With PBEsol + Landauer transport, we obtain for (110)-twinned MnP-type NiSi with Ni replaced by S at the twin boundary (solute coverage of 2.94 nm⁻²) (remark: the same calculation in r2SCAN missed its lab check on pure metals' clean boundaries; may not be converged) an added area-specific resistance vs. the undoped boundary of 0.64 fΩ m², a specific resistance of 1.79 fΩ m², a mean reflection coefficient for electrons of 52.4 % and an area-normalised Landauer conductance, G/A of 0.2932 ×10¹⁵ S/m².
With HSE06 on r2SCAN geometries, we obtain for a Ga atom (bonded to 5 O; 3.25 Å from the defect) at interstitial H (charge -1; as a hydroxyl; nearest metals Zn at 2.3 Å, Zn at 2.5 Å, Zn at 2.6 Å, In at 2.7 Å and Ga at 3.3 Å) in non-crystalline InGaZnO4 (remark: such values missed their lab check; a learned potential made the glass; it may ionize in a larger cell; metals trap two of the electrons, and in HSE06 such forms are almost never as stable as charge +1) a C_Q (e²qQ/h) of ⁷¹Ga of 11.7 MHz.
With ωB97M-V//ωB97X-D3(BJ), we obtain for the gas-phase dissociation InH2(SMe)⁺ → InH2⁺ + SMe (remark: not checked against measurements) a dissociation energy D_0 of 1.29 eV.
Calculations on Ru at the Al position in w-aluminum nitride (spin magnetic moments of 1 and 2 μB in charge states 0 and -1, respectively) with HSE06 (remark: the spin is unsure; such values missed their lab check) yield a spectral width of the emission at T = 0 K (e⁻ capture, initial q = 0) of 0.56 eV and a spectral width of the emission at T = 0 K (h⁺ capture, initial q = -1) of 0.55 eV.